bare Mo(110) versus β-Si3N4(0001) with 6.0 OH and 6.0 NH per nm², initial uptake of MoCl5 after the inhibitor (dimethylamino)trimethylsilane (100 Pa; a full layer wherever it stays), precursor at 10 Pa | transition-state theory on optB88-vdW//r2SCAN+rVV10 (no better than guessing on published processes) (remark: r2SCAN+rVV10 missed its lab check on sticking probabilities; first steps on ideal surfaces, not a film's selectivity; the slab has a lower form; this approach missed its lab check on selectivity; uptake on Mo(110) may be too high; uptake on hydroxylated Si3N4 is rough) | decades of uptake selectivity, Mo(110) over hydroxylated Si₃N₄, at 250 °C 17.7 | decades of uptake selectivity, Mo(110) over hydroxylated Si₃N₄, at 400 °C 14.8 | decades of uptake selectivity, Mo(110) over hydroxylated Si₃N₄, at 550 °C 12.9